Calculated properties

dissociation of adsorbed MoI₂ into adsorbed MoI and I on N-precovered Mo(110) (10.7 N atoms per nm²), supercell area of 1.12 nm² | r²SCAN+rVV10//rev-vdW-DF2 (remark: this method puts whole depositions too far uphill; the surface itself rearranges; the layer rearranges into a lower form than its reference; the layer has a lower arrangement that the search missed) | ΔE of reaction with adsorbates at infinite separation -0.07 eV
hydrogenated silicon-rich silicon nitride (SRN, a-SiN:H, H atomic fraction 13%) represented by Si₅₂N₅₆H₁₆, reaction Si-Si + H2O → Si-OH + H-Si of one molecule with one Si-Si bond, minimum over the sampled bonds of this type | PBE0-D3(BJ) on r²SCAN+rVV10 geometries (remark: the same calculation in r2SCAN+rVV10 missed its lab check on reaction energies; the glass is a bond-switching model) | net reaction energy E_rxn (reference: molecule in vacuum and empty glass matrix, negative values favorable) -2.86 eV
CHOH* → HCO* + H* on Co/Si-terminated CoSi(100) | rev-vdW-DF2 (remark: not checked against measurements) | ΔE of reaction with adsorbates at infinite separation -0.41 eV
the reaction CCHCHCHC* → CCHCHCC* + H* on Al/Ni-terminated NiAl(110) | r²SCAN+rVV10//rev-vdW-DF2 (remark: not checked against measurements) | ΔE of reaction with adsorbates at infinite separation 0.68 eV
otherwise clean 2×1-reconstructed Si(001) with one Ge atom at the closest like top site that shares no bond with the site, reaction H* + H* → H2(g) (recombinative desorption) at the two atoms of one dimer (Si-H and Si-H), 2.36 nm² supercell | HSE06-D3(BJ)//r²SCAN+rVV10 (remark: not checked against measurements) | reaction energy to the separated products 2.02 eV | reaction energy to the adsorbed products, before desorption 1.92 eV | ΔE_des of the gaseous product 0.10 eV
*CH₃CO + *O → *CH₂CO + *OH on Ni(111) | RPBE//rev-vdW-DF2 (remark: not checked against measurements) | ΔE of reaction with adsorbates at infinite separation 0.61 eV
the reaction CHNH2* → NH2* + CH* on Si-terminated C49-TiSi2(021) (axes a < c < b) | RPBE//rev-vdW-DF2 (remark: not checked against measurements) | ΔE of reaction with adsorbates at infinite separation -1.57 eV
CH₂CHCH₂O* → CHCHCH₂O* + H* on Co(0001) | r²SCAN+rVV10//rev-vdW-DF2 (remark: not checked against measurements) | ΔE of reaction with adsorbates at infinite separation 0.24 eV
the reaction AlCl2F* → AlCl2* + F* on Al/Ir-terminated IrAl(110) | optB88-vdW//rev-vdW-DF2 (remark: this method puts whole depositions too far uphill) | ΔE of reaction with adsorbates at infinite separation 0.70 eV
reaction cyclo[CH(SiCl)CHCHCHCH]* → cyclo[CH(Si)CHCHCHCH]* + Cl* on Si-terminated TiSi(210) (axes b < c < a) | RPBE//rev-vdW-DF2 (remark: not checked against measurements) | ΔE of reaction with adsorbates at infinite separation 0.10 eV
the reaction CCHCHCC(C)O* → CHCHCC(C)O* + C* on Ir(211) | RPBE//rev-vdW-DF2 (remark: not checked against measurements) | ΔE of reaction with adsorbates at infinite separation 0.10 eV
CH₂CHC* ⟶ CHCHC* + H* at the Al-terminated (110) facet of γ-phase TiAl | rev-vdW-DF2 (remark: not checked against measurements) | ΔE of reaction with adsorbates at infinite separation -0.43 eV
the reaction CH3CH* + O* → CH3C* + OH* on Ru(0001) | rev-vdW-DF2 (remark: not checked against measurements) | ΔE of reaction with adsorbates at infinite separation 0.00 eV
the reaction Rh(MeCp)* → Rh* + (MeCp)* on Rh(211) | rev-vdW-DF2 (remark: this method puts whole depositions too far uphill) | ΔE of reaction with adsorbates at infinite separation 0.10 eV
amorphous HfO₂ with 6.7×10¹⁴ OH/cm², reaction O-H* + HfCp(NMe2)3 → O-Hf(C5H5)(NMe2)2* + HNMe2 (HfCp(NMe2)3 = (cyclopentadienyl)tris(dimethylamido)hafnium) at a full inhibitor layer of ethanethiol (bound by EtSH + OH* → C2H5S* + H2O; 3.3 per nm²), less one molecule per cell,, surface cell area 1.19 nm² | rev-vdW-DF2//r²SCAN+rVV10 (remark: not checked against measurements; a spectator ligand has slipped on or left its metal; one patch of a glass that a learned potential made) | adsorbed-product state energy with respect to the isolated reactants -0.61 eV
surface reaction MoF₆(ads) + H(ads) → MoF₅(ads) + HF(ads) on Si-terminated hexagonal MoSi₂(10-11) | r²SCAN+rVV10//rev-vdW-DF2 (remark: this method puts whole depositions too far uphill; the surface itself rearranges) | ΔE of reaction with adsorbates at infinite separation 0.70 eV